* YAu2Cd (Fm-3m): MACE-MPA-0 (machine-learned potential) lowest zone-center optical phonon frequency (negative if imaginary) 58.74 1/cm